DFT results

| formula | space group | case | lab value | functional | result |
|---|---|---|---|---|---|
| MAX-phase GaTa$_2$C | - | ISPIN = 1 | GaTa2C (P63/mmc): density 13.05 g/cm³ (theoretical density from lattice parameters) | DFT-r2SCAN | density 13.02 g/cm3; crystal binding energy relative to isolated atoms 7.13 eV per atom; density of states at the Fermi energy 0.376 per eV per atom |
| Zr6ZnO | P-1 | - | - | DFT-r2SCAN | density 6.67 g/cm3; energy above the convex hull of competing phases 80 meV per atom; crystal binding energy relative to isolated atoms 5.57 eV per atom; density of states at the Fermi energy 0.61 per eV per atom |
| SnPt$_2$K$_2$ | C2/c | - | - | r2SCAN+rVV10 | density 7.44 g/cm3; energy above the convex hull of competing phases 17 meV per atom; crystal binding energy relative to isolated atoms 3.86 eV per atom; density of states at the Fermi energy 0.27 per eV per atom |
| Bi$_2$SnZn | I$\bar{4}$2d | - | - | r2SCAN+rVV10 | density 7.34 g/cm3; energy above the convex hull of competing phases 76 meV per atom; crystal binding energy relative to isolated atoms 2.48 eV per atom; density of states at the Fermi energy 0.05 per eV per atom |